When BaPbTi2O6 [I4mm] is calculated with LAK (remark: doubtful: it includes the strain energy of another functional's geometry), the energy relative to the composition-weighted average of PbTiO₃ and BaTiO₃ in their P4mm forms is 6.113 meV atom⁻¹.